1. NaV3(PO4)3 (Ima2): r²SCAN+U mean Bader basin volume (Na) 9.9 Å³, mean Bader basin volume (V) 8.6 Å³, mean Bader basin volume (P) 2.8 Å³, mean Bader basin volume (O) 14.7 Å³
2. BaYbCdSbP (Cmc2_1): r²SCAN+rVV10 mean Bader basin volume (Ba) 29.2 Å³, mean Bader basin volume (Yb) 17.5 Å³, mean Bader basin volume (Cd) 22.4 Å³, mean Bader basin volume (Sb) 43.9 Å³, mean Bader basin volume (P) 31.4 Å³
3. BaSr2O3 (P-3m1): r2SCAN mean Bader basin volume (Ba) 23.7 Å³, mean Bader basin volume (Sr) 17.4 Å³, mean Bader basin volume (O) 17.5 Å³
4. SrAg2In2 (C2/m): r2SCAN mean Bader basin volume (Sr) 21.5 Å³, mean Bader basin volume (Ag) 25.9 Å³, mean Bader basin volume (In) 28.0 Å³
5. IrPSeS3 (C2/m): r²SCAN+rVV10 mean Bader basin volume (Ir) 16.4 Å³, mean Bader basin volume (P) 11.9 Å³, mean Bader basin volume (Se) 24.2 Å³, mean Bader basin volume (S) 24.1 Å³
6. Hg3GeTe2F6 (P-3m1): r²SCAN+rVV10 mean Bader basin volume (Hg) 27.4 Å³, mean Bader basin volume (Ge) 5.5 Å³, mean Bader basin volume (Te) 31.1 Å³, mean Bader basin volume (F) 14.5 Å³
7. YMnCo3B (P6/mmm): r2SCAN mean Bader basin volume (Y) 14.4 Å³, mean Bader basin volume (Mn) 13.5 Å³, mean Bader basin volume (Co) 13.7 Å³, mean Bader basin volume (B) 8.7 Å³
8. Sr2Mn2OSe2F2 (I4/mmm): r2SCAN mean Bader basin volume (Sr) 17.2 Å³, mean Bader basin volume (Mn) 11.1 Å³, mean Bader basin volume (O) 13.6 Å³, mean Bader basin volume (Se) 31.6 Å³, mean Bader basin volume (F) 14.0 Å³